First-principles data

Calculations on an O atom (neighbours Ga at 1.86 Å (which has 5 O), Zn at 2.08 Å (5 O), In at 2.25 Å (5 O); 3.36 Å from the defect) at an O vacancy holding one H (charge -1; as H on metal; the missing O was bonded to 3 In and 1 Ga; nearest metals Zn at 1.4 Å, In at 1.8 Å, In at 2.3 Å, Ga at 3.0 Å and Ga at 3.5 Å) in low-density amorphous InGaZnO4 (5.53 g/cm³) with DFT (r2SCAN) (remark: not checked against measurements; a learned potential made the glass; metals trap two of the electrons, and in HSE06 such forms are almost never as stable as charge +1; includes a lasting rearrangement of the glass; without the cell's charged background, about 0.2 eV higher per unit of positive charge; with the core hole its sign may differ) yield an initial-state O 1s core-level binding energy shift relative to the O average in the defect-free film of -1.00 eV and an initial-state O 1s core-level binding energy shift relative to the same atom in the defect-free structure of -0.99 eV.
Calculations on an O atom (bonded to 3 Ga; 2.78 Å from the defect) at an O vacancy holding two H (charge +2; as one H on metal and a hydroxyl; the missing O was bonded to 4 Ga; nearest metals Ga at 1.8 Å, Ga at 2.0 Å, Ga at 2.2 Å, Ga at 2.2 Å and Ga at 3.3 Å) in non-crystalline In-Ga oxide of metal composition In:Ga = 1:2 with DFT (r2SCAN) (remark: not checked against measurements; a learned potential made the glass; without the cell's charged background, about 0.2 eV higher per unit of positive charge; with the core hole its sign may differ) yield an initial-state O 1s core-level binding energy shift relative to the O average in the defect-free film of -0.12 eV and an initial-state O 1s core-level binding energy shift relative to the same atom in the defect-free structure of 0.28 eV.